Within PBE+D3(BJ), a sheet of GeSSe in P3m1 (4L) is found to have an energy of cleavage of 0.4 J/m^2.
The neutral C self-interstitial (C(i)) in SnSi5C6 in C2 (36-atom host supercell, chemical potentials taken from the elemental phases) was studied in r2SCAN meta-GGA, where its defect formation enthalpy ΔH_f equals 5.7 eV.
Within GGA-PBE, a neutral C vacancy defect (v(C)) (next to 4 Mo and 2 W) in tungsten molybdenum carbide WMoC in P21212 (periodic cell with 24 atoms) is found to have an electronic density of states near the Fermi level (within about 0.4 eV) of 0.537 states/eV per atom.
A neutral Zr antisite on the Ti site (Zr(Ti)) (site 2 of 3) in ordered Zr0.25Ti0.75Si in Pm (32-atom host supercell, chemical potentials taken from the elemental phases) was studied in PET-MAD-S 1.6 (machine-learned potential), where its defect formation enthalpy ΔH_f equals -0.1 eV.